Within G0W0@ωB97X-D3(BJ)//ωB97X-D3(BJ), gaseous GaEt2 (name: diethylgallium) (remark: not checked against measurements) is found to have a vertical ionization energy from occupied level 1 (counted from the HOMO, degenerate levels as one) of 6.9 eV, a vertical ionization energy from occupied level 2 (counted from the HOMO, degenerate levels as one) of 8.9 eV, a vertical ionization energy from occupied level 3 (counted from the HOMO, degenerate levels as one) of 9.4 eV, a vertical ionization energy from occupied level 4 (counted from the HOMO, degenerate levels as one) of 11.9 eV, a vertical ionization energy from occupied level 5 (counted from the HOMO, degenerate levels as one) of 12.4 eV and a vertical ionization energy from occupied level 6 (counted from the HOMO, degenerate levels as one) of 12.8 eV.

Within G0W0@ωB97X-D3(BJ)//ωB97X-D3(BJ), gaseous Ir(dmae) (name: (2-dimethylaminoethoxo)iridium) (remark: not checked against measurements) is found to have a vertical ionization energy from occupied level 1 (counted from the HOMO, degenerate levels as one) of 6.2 eV, a vertical ionization energy from occupied level 2 (counted from the HOMO, degenerate levels as one) of 6.2 eV, a vertical ionization energy from occupied level 3 (counted from the HOMO, degenerate levels as one) of 7.0 eV, a vertical ionization energy from occupied level 4 (counted from the HOMO, degenerate levels as one) of 7.5 eV, a vertical ionization energy from occupied level 5 (counted from the HOMO, degenerate levels as one) of 9.8 eV and a vertical ionization energy from occupied level 6 (counted from the HOMO, degenerate levels as one) of 10.3 eV.

Within G0W0@ωB97X-D3(BJ)//ωB97X-D3(BJ), gaseous TaCl (name: tantalum monochloride) (remark: not checked against measurements; a ground state's spin is unsure) is found to have a vertical ionization energy from occupied level 1 (counted from the HOMO, degenerate levels as one) of 7.1 eV, a vertical ionization energy from occupied level 2 (counted from the HOMO, degenerate levels as one) of 7.8 eV, a vertical ionization energy from occupied level 3 (counted from the HOMO, degenerate levels as one) of 8.2 eV, a vertical ionization energy from occupied level 4 (counted from the HOMO, degenerate levels as one) of 12.4 eV, a vertical ionization energy from occupied level 5 (counted from the HOMO, degenerate levels as one) of 13.5 eV and a vertical ionization energy from occupied level 6 (counted from the HOMO, degenerate levels as one) of 24.8 eV.

gaseous Al(OiPr) (name: isopropoxoaluminium) was studied in G0W0@ωB97X-D3(BJ)//ωB97X-D3(BJ), where its vertical ionization energy from occupied level 1 (counted from the HOMO, degenerate levels as one) equals 8.8 eV.

gaseous Ta(NtBu)(OH)2 (name: (tert-butylimido)dihydroxotantalum) was studied in G0W0@ωB97X-D3(BJ)//ωB97X-D3(BJ) (remark: not checked against measurements), where its vertical ionization energy from occupied level 1 (counted from the HOMO, degenerate levels as one) equals 7.4 eV, its vertical ionization energy from occupied level 2 (counted from the HOMO, degenerate levels as one) equals 9.0 eV, its vertical ionization energy from occupied level 3 (counted from the HOMO, degenerate levels as one) equals 9.2 eV, its vertical ionization energy from occupied level 4 (counted from the HOMO, degenerate levels as one) equals 11.8 eV, its vertical ionization energy from occupied level 5 (counted from the HOMO, degenerate levels as one) equals 12.0 eV and its vertical ionization energy from occupied level 6 (counted from the HOMO, degenerate levels as one) equals 12.1 eV.

Within G0W0@ωB97X-D3(BJ)//ωB97X-D3(BJ), gaseous AlMe(NMe2)2 (name: bis(dimethylamido)(methyl)aluminium) is found to have a vertical ionization energy from occupied level 1 (counted from the HOMO, degenerate levels as one) of 8.1 eV.

Within G0W0@ωB97X-D3(BJ)//ωB97X-D3(BJ), gaseous Rh(hfac)(CO)2 (name: dicarbonyl(hexafluoroacetylacetonato)rhodium) (remark: not checked against measurements) is found to have a vertical ionization energy from occupied level 1 (counted from the HOMO, degenerate levels as one) of 9.0 eV, a vertical ionization energy from occupied level 2 (counted from the HOMO, degenerate levels as one) of 9.6 eV, a vertical ionization energy from occupied level 3 (counted from the HOMO, degenerate levels as one) of 10.0 eV, a vertical ionization energy from occupied level 4 (counted from the HOMO, degenerate levels as one) of 10.5 eV, a vertical ionization energy from occupied level 5 (counted from the HOMO, degenerate levels as one) of 10.8 eV and a vertical ionization energy from occupied level 6 (counted from the HOMO, degenerate levels as one) of 11.5 eV.

gaseous Rh(NO) (name: nitrosylrhodium) was studied in G0W0@ωB97X-D3(BJ)//ωB97X-D3(BJ) (remark: not checked against measurements), where its vertical ionization energy from occupied level 1 (counted from the HOMO, degenerate levels as one) equals 8.0 eV, its vertical ionization energy from occupied level 2 (counted from the HOMO, degenerate levels as one) equals 8.0 eV, its vertical ionization energy from occupied level 3 (counted from the HOMO, degenerate levels as one) equals 9.5 eV, its vertical ionization energy from occupied level 4 (counted from the HOMO, degenerate levels as one) equals 16.2 eV, its vertical ionization energy from occupied level 5 (counted from the HOMO, degenerate levels as one) equals 17.2 eV and its vertical ionization energy from occupied level 6 (counted from the HOMO, degenerate levels as one) equals 21.9 eV.

gaseous GeBr3I (name: tribromoiodogermane) was studied in G0W0@ωB97X-D3(BJ)//ωB97X-D3(BJ), where its vertical ionization energy from occupied level 1 (counted from the HOMO, degenerate levels as one) equals 10.3 eV, its vertical ionization energy from occupied level 2 (counted from the HOMO, degenerate levels as one) equals 11.0 eV, its vertical ionization energy from occupied level 3 (counted from the HOMO, degenerate levels as one) equals 11.2 eV, its vertical ionization energy from occupied level 4 (counted from the HOMO, degenerate levels as one) equals 11.7 eV, its vertical ionization energy from occupied level 5 (counted from the HOMO, degenerate levels as one) equals 13.2 eV and its vertical ionization energy from occupied level 6 (counted from the HOMO, degenerate levels as one) equals 13.5 eV.

gaseous TeCl(OEt) (name: chloro(ethoxo)tellurium) was studied in G0W0@ωB97X-D3(BJ)//ωB97X-D3(BJ), where its vertical ionization energy from occupied level 1 (counted from the HOMO, degenerate levels as one) equals 8.4 eV.

gaseous Sn(NH2)4 (name: tetraamidotin) was studied in G0W0@ωB97X-D3(BJ)//ωB97X-D3(BJ), where its vertical ionization energy from occupied level 1 (counted from the HOMO, degenerate levels as one) equals 9.4 eV.

Within G0W0@ωB97X-D3(BJ)//ωB97X-D3(BJ), gaseous YH2(NH2) (name: amidodihydridoyttrium) (remark: not checked against measurements) is found to have a vertical ionization energy from occupied level 1 (counted from the HOMO, degenerate levels as one) of 9.1 eV, a vertical ionization energy from occupied level 2 (counted from the HOMO, degenerate levels as one) of 9.8 eV, a vertical ionization energy from occupied level 3 (counted from the HOMO, degenerate levels as one) of 9.8 eV, a vertical ionization energy from occupied level 4 (counted from the HOMO, degenerate levels as one) of 12.6 eV, a vertical ionization energy from occupied level 5 (counted from the HOMO, degenerate levels as one) of 15.9 eV and a vertical ionization energy from occupied level 6 (counted from the HOMO, degenerate levels as one) of 25.5 eV.

Within G0W0@ωB97X-D3(BJ)//ωB97X-D3(BJ), gaseous WOBr2 (name: dibromooxotungsten) (remark: not checked against measurements; a ground state's spin is unsure) is found to have a vertical ionization energy from occupied level 1 (counted from the HOMO, degenerate levels as one) of 8.6 eV, a vertical ionization energy from occupied level 2 (counted from the HOMO, degenerate levels as one) of 9.9 eV, a vertical ionization energy from occupied level 3 (counted from the HOMO, degenerate levels as one) of 11.3 eV, a vertical ionization energy from occupied level 4 (counted from the HOMO, degenerate levels as one) of 11.5 eV, a vertical ionization energy from occupied level 5 (counted from the HOMO, degenerate levels as one) of 11.7 eV and a vertical ionization energy from occupied level 6 (counted from the HOMO, degenerate levels as one) of 11.7 eV.

Within G0W0@ωB97X-D3(BJ)//ωB97X-D3(BJ), gaseous SiMe3(NCO) (name: (isocyanato)trimethylsilane) is found to have a vertical ionization energy from occupied level 1 (counted from the HOMO, degenerate levels as one) of 10.7 eV, a vertical ionization energy from occupied level 2 (counted from the HOMO, degenerate levels as one) of 11.9 eV, a vertical ionization energy from occupied level 3 (counted from the HOMO, degenerate levels as one) of 13.9 eV, a vertical ionization energy from occupied level 4 (counted from the HOMO, degenerate levels as one) of 13.9 eV, a vertical ionization energy from occupied level 5 (counted from the HOMO, degenerate levels as one) of 14.2 eV and a vertical ionization energy from occupied level 6 (counted from the HOMO, degenerate levels as one) of 14.7 eV.

Within G0W0@ωB97X-D3(BJ)//ωB97X-D3(BJ), gaseous InHMeCl (name: chlorohydrido(methyl)indium) is found to have a vertical ionization energy from occupied level 1 (counted from the HOMO, degenerate levels as one) of 10.3 eV.

gaseous IrCp(NMe3) (name: (cyclopentadienyl)(trimethylamine)iridium) was studied in G0W0@ωB97X-D3(BJ)//ωB97X-D3(BJ) (remark: not checked against measurements), where its vertical ionization energy from occupied level 1 (counted from the HOMO, degenerate levels as one) equals 5.5 eV, its vertical ionization energy from occupied level 2 (counted from the HOMO, degenerate levels as one) equals 5.7 eV, its vertical ionization energy from occupied level 3 (counted from the HOMO, degenerate levels as one) equals 6.4 eV, its vertical ionization energy from occupied level 4 (counted from the HOMO, degenerate levels as one) equals 6.8 eV, its vertical ionization energy from occupied level 5 (counted from the HOMO, degenerate levels as one) equals 7.2 eV and its vertical ionization energy from occupied level 6 (counted from the HOMO, degenerate levels as one) equals 7.4 eV.

Within G0W0@ωB97X-D3(BJ)//ωB97X-D3(BJ), gaseous AlH2(OSiMe3) (name: dihydrido(trimethylsiloxo)aluminium) is found to have a vertical ionization energy from occupied level 1 (counted from the HOMO, degenerate levels as one) of 10.5 eV.

Within G0W0@ωB97X-D3(BJ)//ωB97X-D3(BJ), gaseous Si(OMe)3(acac) (name: (acetylacetonato)trimethoxysilane) is found to have a vertical ionization energy from occupied level 1 (counted from the HOMO, degenerate levels as one) of 9.3 eV, a vertical ionization energy from occupied level 2 (counted from the HOMO, degenerate levels as one) of 9.8 eV, a vertical ionization energy from occupied level 3 (counted from the HOMO, degenerate levels as one) of 10.2 eV, a vertical ionization energy from occupied level 4 (counted from the HOMO, degenerate levels as one) of 10.5 eV, a vertical ionization energy from occupied level 5 (counted from the HOMO, degenerate levels as one) of 10.9 eV and a vertical ionization energy from occupied level 6 (counted from the HOMO, degenerate levels as one) of 10.9 eV.

Within G0W0@ωB97X-D3(BJ)//ωB97X-D3(BJ), gaseous [ZnCl2]2 (name: zinc dichloride dimer) is found to have a vertical ionization energy from occupied level 1 (counted from the HOMO, degenerate levels as one) of 11.5 eV.

gaseous SbO2Br (name: bromodioxoantimony) was studied in G0W0@ωB97X-D3(BJ)//ωB97X-D3(BJ), where its vertical ionization energy from occupied level 1 (counted from the HOMO, degenerate levels as one) equals 11.5 eV.

Within G0W0@ωB97X-D3(BJ)//ωB97X-D3(BJ), gaseous MoCl5(thf) (name: pentachloro(tetrahydrofuran)molybdenum) (remark: not checked against measurements) is found to have a vertical ionization energy from occupied level 1 (counted from the HOMO, degenerate levels as one) of 9.0 eV, a vertical ionization energy from occupied level 2 (counted from the HOMO, degenerate levels as one) of 10.4 eV, a vertical ionization energy from occupied level 3 (counted from the HOMO, degenerate levels as one) of 10.8 eV, a vertical ionization energy from occupied level 4 (counted from the HOMO, degenerate levels as one) of 10.9 eV, a vertical ionization energy from occupied level 5 (counted from the HOMO, degenerate levels as one) of 11.0 eV and a vertical ionization energy from occupied level 6 (counted from the HOMO, degenerate levels as one) of 11.2 eV.

gaseous GaCl2(OH2) (name: aquadichlorogallium) was studied in G0W0@ωB97X-D3(BJ)//ωB97X-D3(BJ) (remark: not checked against measurements), where its vertical ionization energy from occupied level 1 (counted from the HOMO, degenerate levels as one) equals 8.6 eV, its vertical ionization energy from occupied level 2 (counted from the HOMO, degenerate levels as one) equals 11.3 eV, its vertical ionization energy from occupied level 3 (counted from the HOMO, degenerate levels as one) equals 11.6 eV, its vertical ionization energy from occupied level 4 (counted from the HOMO, degenerate levels as one) equals 11.7 eV, its vertical ionization energy from occupied level 5 (counted from the HOMO, degenerate levels as one) equals 11.8 eV and its vertical ionization energy from occupied level 6 (counted from the HOMO, degenerate levels as one) equals 12.0 eV.

Within G0W0@ωB97X-D3(BJ)//ωB97X-D3(BJ), gaseous SOCl2 (name: thionyl chloride) is found to have a vertical ionization energy from occupied level 1 (counted from the HOMO, degenerate levels as one) of 11.2 eV, a vertical ionization energy from occupied level 2 (counted from the HOMO, degenerate levels as one) of 12.0 eV, a vertical ionization energy from occupied level 3 (counted from the HOMO, degenerate levels as one) of 12.3 eV, a vertical ionization energy from occupied level 4 (counted from the HOMO, degenerate levels as one) of 12.7 eV, a vertical ionization energy from occupied level 5 (counted from the HOMO, degenerate levels as one) of 13.3 eV and a vertical ionization energy from occupied level 6 (counted from the HOMO, degenerate levels as one) of 13.5 eV.

Within G0W0@ωB97X-D3(BJ)//ωB97X-D3(BJ), gaseous ZnCl2(PMe3) (name: dichloro(trimethylphosphine)zinc) is found to have a vertical ionization energy from occupied level 1 (counted from the HOMO, degenerate levels as one) of 9.7 eV.

Within G0W0@ωB97X-D3(BJ)//ωB97X-D3(BJ), gaseous MgH(NEt2) (name: (diethylamido)hydridomagnesium) is found to have a vertical ionization energy from occupied level 1 (counted from the HOMO, degenerate levels as one) of 7.6 eV.

Within G0W0@ωB97X-D3(BJ)//ωB97X-D3(BJ), gaseous GaMe3(py) (name: trimethyl(pyridine)gallium) is found to have a vertical ionization energy from occupied level 1 (counted from the HOMO, degenerate levels as one) of 8.8 eV.

Within G0W0@ωB97X-D3(BJ)//ωB97X-D3(BJ), gaseous Hf(NH2)3(NMe2) (name: triamido(dimethylamido)hafnium) (remark: not checked against measurements) is found to have a vertical ionization energy from occupied level 1 (counted from the HOMO, degenerate levels as one) of 8.3 eV, a vertical ionization energy from occupied level 2 (counted from the HOMO, degenerate levels as one) of 9.1 eV, a vertical ionization energy from occupied level 3 (counted from the HOMO, degenerate levels as one) of 9.6 eV, a vertical ionization energy from occupied level 4 (counted from the HOMO, degenerate levels as one) of 11.1 eV, a vertical ionization energy from occupied level 5 (counted from the HOMO, degenerate levels as one) of 12.3 eV and a vertical ionization energy from occupied level 6 (counted from the HOMO, degenerate levels as one) of 12.9 eV.

Within G0W0@ωB97X-D3(BJ)//ωB97X-D3(BJ), gaseous BeBr (name: beryllium monobromide) (remark: not checked against measurements) is found to have a vertical ionization energy from occupied level 1 (counted from the HOMO, degenerate levels as one) of 8.8 eV, a vertical ionization energy from occupied level 2 (counted from the HOMO, degenerate levels as one) of 11.4 eV, a vertical ionization energy from occupied level 3 (counted from the HOMO, degenerate levels as one) of 13.2 eV, a vertical ionization energy from occupied level 4 (counted from the HOMO, degenerate levels as one) of 13.5 eV and a vertical ionization energy from occupied level 5 (counted from the HOMO, degenerate levels as one) of 24.2 eV.

gaseous RhCp(OH2) (name: aqua(cyclopentadienyl)rhodium) was studied in G0W0@ωB97X-D3(BJ)//ωB97X-D3(BJ) (remark: not checked against measurements), where its vertical ionization energy from occupied level 1 (counted from the HOMO, degenerate levels as one) equals 6.2 eV, its vertical ionization energy from occupied level 2 (counted from the HOMO, degenerate levels as one) equals 6.9 eV, its vertical ionization energy from occupied level 3 (counted from the HOMO, degenerate levels as one) equals 7.4 eV, its vertical ionization energy from occupied level 4 (counted from the HOMO, degenerate levels as one) equals 7.8 eV, its vertical ionization energy from occupied level 5 (counted from the HOMO, degenerate levels as one) equals 8.0 eV and its vertical ionization energy from occupied level 6 (counted from the HOMO, degenerate levels as one) equals 8.7 eV.

Within G0W0@ωB97X-D3(BJ)//ωB97X-D3(BJ), gaseous In(OEt)3 (name: triethoxoindium) is found to have a vertical ionization energy from occupied level 1 (counted from the HOMO, degenerate levels as one) of 9.9 eV.

gaseous CF3CHFCF3 (name: 1,1,1,2,3,3,3-heptafluoropropane) was studied in G0W0@ωB97X-D3(BJ)//ωB97X-D3(BJ), where its vertical ionization energy from occupied level 1 (counted from the HOMO, degenerate levels as one) equals 14.0 eV, its vertical ionization energy from occupied level 2 (counted from the HOMO, degenerate levels as one) equals 14.5 eV, its vertical ionization energy from occupied level 3 (counted from the HOMO, degenerate levels as one) equals 16.0 eV, its vertical ionization energy from occupied level 4 (counted from the HOMO, degenerate levels as one) equals 16.3 eV, its vertical ionization energy from occupied level 5 (counted from the HOMO, degenerate levels as one) equals 16.7 eV and its vertical ionization energy from occupied level 6 (counted from the HOMO, degenerate levels as one) equals 17.0 eV.

gaseous Cu(NH2)2 (name: diamidocopper) was studied in G0W0@ωB97X-D3(BJ)//ωB97X-D3(BJ) (remark: not checked against measurements), where its vertical ionization energy from occupied level 1 (counted from the HOMO, degenerate levels as one) equals 8.4 eV, its vertical ionization energy from occupied level 2 (counted from the HOMO, degenerate levels as one) equals 8.8 eV, its vertical ionization energy from occupied level 3 (counted from the HOMO, degenerate levels as one) equals 9.7 eV, its vertical ionization energy from occupied level 4 (counted from the HOMO, degenerate levels as one) equals 9.9 eV, its vertical ionization energy from occupied level 5 (counted from the HOMO, degenerate levels as one) equals 10.1 eV and its vertical ionization energy from occupied level 6 (counted from the HOMO, degenerate levels as one) equals 10.2 eV.